Computed values

formula & symmetry & system & functional & remark & result \\
\hline
Al₂Ni₃PdTa₂ & P3m1 & - & HSE06 hybrid DFT & doubtful: it includes the strain energy of another functional's geometry & formation energy -0.49 eV per atom \\
chalcopyrite GaCuTe₂ & I4̄2d & uniaxial strain ε = +3% along [100] & TASK & - & electron effective mass 0.11 electron masses \\
GaCo₄Mn₃ & P4/mmm & - & BLYP & - & magnetic moment 1.52 μB per atom \\
Co₃MoW₂ & Pmm2 & (010)-plane biaxial strain: -1.2% & HSE06 hybrid DFT & - & energy relative to the unstrained cell 4.382 meV/atom; mean in-plane stress, positive in tension -4.396 GPa \\
double perovskite Ba₂NaO₆I & - & - & DFT (PBEsol) & - & formation energy -1.98 eV per atom \\
Ge₅Si₅C₄ & R3m & pressure: 4 GPa & r2SCAN meta-GGA & - & volume 14.7 Å³ per atom \\
MnBaAs₂O₈ & C2/m & - & PBEsol+DMFT & - & largest lasting moment of a d shell in the paramagnet 2.947 μB; largest instantaneous moment of a d shell 3.141 μB \\
Al₅PSb₄ & R3m & (0001)-plane biaxial strain: +1% & DFT-LDA & doubtful: the gap is so narrow that the bands may be inverted & hole mass (harmonic mean over directions) 0.187 m_e \\
FeRu₂Ti₃ & P4/mmm & pressure: 12 GPa & r2SCAN meta-GGA & - & volume 13.3 Å³ per atom \\
Ge₄SF₆ & R3 & - & r²SCAN+rVV10 & - & lattice constant a 8.274 Å; lattice constant c 9.365 Å; density 3.917 g/cm³; mean distance to the nearest neighbour 1.942 Å \\
TiLi₂Ag₂S₄ & Cm & - & DFT (PBEsol) & - & density 3.663 g/cm³; mean distance to the nearest neighbour 2.366 Å; lattice constant a 10.67 Å; lattice constant b 8.338 Å; lattice constant c 8.271 Å; β of the conventional cell 90.00 ° \\
LaMnSbO6 & P312 & -2% biaxial strain in the (0001) plane & PBEsol+U & - & largest spin moment on one atom 2.999 μB \\